DFT-PBEsol predicts that ZrPt3Si3Ge (Pm, No. 6) (+2% biaxial strain in the (001) plane, other dimensions held) has an avg. NN distance rNN of 2.506 angstrom, a distance from zirconium to the closest atom in its first coordination shell of 2.680 angstrom and a largest Zr–ligand distance in the first coordination shell of 3.424 angstrom.

DFT-PBE predicts that GaIn2BP4 (Pm, No. 6) (+4.5% shear strain between [010] and [001]) has an avg. NN distance rNN of 2.223 angstrom, a distance from gallium to the closest atom in its first coordination shell of 2.352 angstrom and a largest Ga–ligand distance in the first coordination shell of 2.558 angstrom.